DFT results

crystal, symmetry, case, theory, remark, resonance frequency for phonon scattering [THz]
4H-SiC, P63mc, "Ni on C's site, 4H polytype, quasi-cubic (k) C site, charge +2, Ni relaxed off the site, like an interstitial beside a vacancy", HSE06 (partly with r2SCAN force constants) + T-matrix, "not checked against measurements; the defect's scattering is probably a little low; a weak resonance can come from the cell's size; from a small supercell, whose images affect the defect strongly", 3.5